the aqueous cleavage of the Si-H bond of Si(SiH3)2F-H (a cluster model of silicon) by OH⁻ with N(CH3)4⁺, 3 further explicit waters, etchant at 1 mol/L, its parts already together, associative path by ωB97M-V/SMD//B3LYP-D4 (remark: this method missed its lab check) => Gibbs free energy of the intermediate (adduct) relative to the separated reactants at 25 °C -27.6 kJ/mol, ΔG(separated reactants → TS2) at 25 °C (2 H transfers with Si–H bond breaking) 25.5 kJ/mol, ΔG of the product complex vs. separated reactants (25 °C) -99.2 kJ/mol
Sn–N bond cleavage in Sn(OH)₃-NHSn(OH)₃ (a cluster model of an oxidized tin nitride surface) by HCl in aqueous solution, 3 additional explicit water molecules, 1 M preassociated etchant, incoming ligand binds to the metal first by LC-ωPBE-D3(BJ)/SMD//B3LYP-D4 (remark: this method missed its lab check; includes the metal's uptake of water; the metal may hold too few waters; forms with a further bridge, which can be much lower, were left out) => ΔG(separated reactants → intermediate) at 25 °C, with the bond still intact and a new ligand other than water on the metal -145.6 kJ/mol, ΔG of the product complex vs. separated reactants (25 °C) -156.1 kJ/mol
the aqueous cleavage of the Si-H bond of SiH(SiH3)2-H (a cluster model of silicon) by F⁻, no further explicit waters, etchant at 1 mol/L, associative path by r2SCAN-D4/SMD//B3LYP-D4 (remark: this method missed its lab check; with so few waters the separated reactants lie too high, so the etchant seems too reactive) => Gibbs free energy of the intermediate (adduct) relative to the separated reactants at 25 °C -31.9 kJ/mol, ΔG of the product complex vs. separated reactants (25 °C) 59.9 kJ/mol